Simulation summary

Crystal; Theory; Remark; Adsorption energy from the free atom (negative if bound) [eV]
single Sb adatom on the Al(100) surface; DFT (PBEsol); not checked against measurements; -3.965